rev-vdW-DF2 gives CH3CH(CH3)OH(ads) on CH3-precovered Ru(0001) with a CH3 areal density of 5.9 × 10^14 cm⁻² (1.02 nm² cell) a closest O(ads)–Ru(surf) contact of 2.37 Å, a d_max(C-C) within the adsorbate of 1.52 Å and a C–O bond length in the adsorbate of 1.46 Å.